Simulation summary

[v2-sregTM] HfZr2Pd4As4 in P1, neutral Zr interstitial, 33-atom simulation cell: DOS within ~0.4 eV of E_F = 0.402 states/eV per atom
[PBEsol] HfZr2Ti2N5 in Immm: DOS within ~0.4 eV of E_F = 0.393 states/eV per atom